At the r²SCAN+rVV10 level, Ru₂HfTe₆ (Pnma) shows a computed bandgap of 0.00 eV.

At the r²SCAN+U level, ZrCo₃O₅ (Pc) shows a V/N of 11.7 A^3/atom.

According to DFT (r2SCAN), GaBa₂O₃ (C2/m) has a density of 5.42 g/cm3, a formation energy ΔE_cp relative to the most competing phases of 137 meV atom⁻¹ and a cohesive energy E_c of 4.98 eV per atom.

According to DFT (r2SCAN), ZrO₂ (zirconia) (P4₂/nmc) has a modulus of rigidity (G) of 71 GPa and a Young's modulus of 188 GPa. Experimentally, it has a Young's modulus of 200 GPa (tetragonal, ceramic). Experimentally, ZrO2 (monoclinic, P21/c) has a shear modulus of 96.5 GPa.